Computed values

MoPa₂PbO₈ in #65; DFT (r2SCAN); hole effective mass along [100] 18 m₀; hole mass along the b-axis 40 m₀
β-RbMnCl₃·2H₂O; r2SCAN+U; hole effective mass mh* at 7° to the [011] axis 18 m₀; hole effective mass mh* at 16° to the [110] axis 31 m₀
C₈H₂₂Br₂Si₃ in #15; r2SCAN+rVV10; mh* (16° from a*) 2.7 m₀; mh* (16° from c) 41 m₀; hole mass along the b-axis 46 m₀
Co₂LaRaO₅ in #12; r2SCAN+U; hole effective mass mh* at 6° to the [101] axis 2.7 m₀; hole effective mass mh* at 7° to the [10−1] axis 12 m₀; hole mass along the b-axis 18 m₀
C₆H₄AgN₃O₃ in #14; r2SCAN+rVV10; hole mass along the b-axis 4.5 m₀
PuKTe₄ in #125; r2SCAN+rVV10; mh (∥ ab) 2.8 m₀
K3Mn2GeCl9 in P-3m1; r2SCAN+U+rVV10; mh (∥ ab) 0.91 m₀; hole effective mass along [001] 5.5 m₀
ZnBiBaF₇ in #14; DFT (r2SCAN); mh* (6° from c) 6.2 m₀; hole mass along the b-axis 8.7 m₀; mh* (6° from a*) 28 m₀
AlTlLi₂O₄ in #121; DFT (r2SCAN); mh (∥ ab) 2.5 m₀; hole effective mass along [001] 6.0 m₀
KNi3AlSi3O10(OH)2 in P1; r2SCAN+U; hole eff. mass (10° from a) 2.2 m₀; mh* (13° from b*) 2.4 m₀
C6H11N9O10 in P21; r2SCAN+rVV10; hole mass along the b-axis 5.6 m₀; mh* (6° from c) 5.7 m₀; mh* (6° from a*) 21 m₀
C₁₆H₁₆CuN₂O₁₀ in #2; r2SCAN+rVV10; hole effective mass mh* at 22° to the [1−10] axis 9.9 m₀